crystal  symmetry  case  method  remark  result
CrW2  C2/m  lattice fixed to that of VW2  r²SCAN  -  density of states within about 0.2 eV of the Fermi energy 0.521 states/eV per atom
Ta2W5  R-3m  -  r²SCAN  -  density of states within about 0.2 eV of the Fermi energy 0.357 states/eV per atom
MgSc2N  P63/mmc  -  rev-vdW-DF2  -  density of states within about 0.2 eV of the Fermi energy 0.975 states/eV per atom
AgInSn  Cm  -  optB86b-vdW  -  density of states within about 0.2 eV of the Fermi energy 0.400 states/eV per atom; average Fermi velocity 10.86 10⁵ m/s
Ti2MoGa  Fm-3m  -  SCAN  -  density of states within about 0.2 eV of the Fermi energy 0.597 states/eV per atom; average Fermi velocity 3.565 10⁵ m/s
HfNiSi4  R-3m  -  GGA-PBEsol  doubtful: the average over energy may be far from the value at the Fermi level itself, and can even change the other way  density of states within about 0.2 eV of the Fermi energy 0.338 states/eV per atom
RuPtNiAl3  P4mm  -  r2SCAN-L  -  density of states within about 0.2 eV of the Fermi energy 0.295 states/eV per atom
TiNb2Mn  Immm  -  GGA-PBEsol  -  density of states within about 0.2 eV of the Fermi energy 0.878 states/eV per atom; average Fermi velocity 3.756 10⁵ m/s; Voigt–Reuss–Hill shear modulus 61.85 GPa; Hill Young's modulus EH 166.8 GPa; isotropic Poisson ratio (VRH) 0.349; longitudinal wave velocity of the polycrystalline aggregate 5.832 km s⁻¹
AlBNP  Pmm2  ε_[001] = +1.2%, uniaxial  HSE  -  density of states within about 0.2 eV of the Fermi energy 0.146 states/eV per atom
ordered Pt2Ge0.5Si0.5  P4/mmm  -  GGA-PBEsol  -  density of states within about 0.2 eV of the Fermi energy 0.266 states/eV per atom; Voigt–Reuss–Hill shear modulus 64.57 GPa; Hill Young's modulus EH 175.9 GPa; single-crystal elastic constant C11 292.8 GPa; single-crystal elastic constant C12 215.7 GPa; single-crystal elastic constant C13 171.8 GPa
Fe2NiPd  Cmmm  -  MS0  -  density of states within about 0.2 eV of the Fermi energy 0.608 states/eV per atom; average Fermi velocity 4.740 10⁵ m/s; electron spin polarization in an energy window around EF -55.05 %; largest atomic spin magnetic moment 2.993 μ_B
HfZrO  P3m1  -  DFT-LDA  -  density of states within about 0.2 eV of the Fermi energy 0.295 states/eV per atom; average Fermi velocity 5.026 10⁵ m/s
Al2C  P63/mmc  -  DFT-LDA  -  density of states within about 0.2 eV of the Fermi energy 0.049 states/eV per atom
D019 WCo3  P63/mmc  (10-10) plane strained biaxially by -1.5%  optB88-vdW  -  density of states within about 0.2 eV of the Fermi energy 0.737 states/eV per atom; electron spin polarization in an energy window around EF -8.58 %; largest atomic spin magnetic moment 0.340 μ_B
Ta2NbWRu2  Cmmm  -  optB88-vdW  -  density of states within about 0.2 eV of the Fermi energy 0.736 states/eV per atom
AgAl4  C2/m  -  vdW-DF-cx  -  density of states within about 0.2 eV of the Fermi energy 0.349 states/eV per atom; unscreened plasma energy averaged over polarisation directions 9.047 eV; (ρλ)_avg over directions 7.664 10⁻¹⁶ Ω m²